First-principles data

crystal & space group & system & method & result \\
\hline
zinc-blende AlP & #216 & H interstitial (H$_\text{i}$) & r²SCAN with HSE06 band edges & transition level above valence band (+1/-1) 1.42 eV; transition level below conduction band (+1/-1) 0.87 eV \\
ordered BeTe$_{0.5}$Se$_{0.5}$ & #122 & Se vacancy (V$_\text{Se}$) & r²SCAN with HSE06 band edges & transition level above valence band (+2/+1) 1.35 eV; transition level below conduction band (+2/+1) 1.60 eV; transition level above valence band (+1/0) 1.44 eV; transition level below conduction band (+1/0) 1.52 eV; transition level above valence band (0/-2) 2.54 eV; transition level below conduction band (0/-2) 0.41 eV \\